Computed values

| compound | symmetry | functional | remark | calculated band gap [eV] |
|---|---|---|---|---|
| IrTa | Pnma, #62 | hybrid DFT (HSE06) | doubtful: it relaxed to a cell whose proportions differ from the given one's by over 8% | 0.0 |